TiV5Cr6 (space group Immm) by DFT-r2SCAN => log-log slope of magnetic moment versus volume 3.10, inverse volume compressibility 124 GPa
Y2Co5Ga2 (space group R-3m) by DFT-r2SCAN => log-log slope of magnetic moment versus volume 1.28, inverse volume compressibility 121 GPa
ScZrZn2 (space group P4/mmm) by DFT-r2SCAN => log-log slope of magnetic moment versus volume 3.65, inverse volume compressibility 95.7 GPa
Y2FeAl8 (space group P4/mmm) by DFT-r2SCAN => log-log slope of magnetic moment versus volume 2.03, inverse volume compressibility 86.7 GPa
Ir2NiGa (space group P4/mmm) by DFT-r2SCAN => log-log slope of magnetic moment versus volume 2.36, inverse volume compressibility 262 GPa
Mn4RhPd3 (space group Pmmm) by DFT-r2SCAN => log-log slope of magnetic moment versus volume 0.44, inverse volume compressibility 144 GPa
LaFeCN (space group P4/nmm) by DFT-r2SCAN => log-log slope of magnetic moment versus volume 1.37, inverse volume compressibility 162 GPa
Ba4BiIr3O12 (space group C2/m) by DFT-r2SCAN => log-log slope of magnetic moment versus volume 1.64, inverse volume compressibility 108 GPa